Ag₂HgBr₄ (space group I-4) was studied in r2SCAN+rVV10, where its net spin moment equals 0.00 Bohr magnetons per atom.
NaLuSi₂O₄(OH)₄ (space group P2₁) was studied in r2SCAN+rVV10, where its net spin moment equals 0.00 Bohr magnetons per atom.